Crystal, Space group, Theory, Remark, In5AlP6–In5AlAs6 mixing energy (Pmm2 endmembers as reference) [meV per atom]
In5AlAs4P2, Pmm2, WC, doubtful: it includes the strain energy of another functional's geometry, 4.711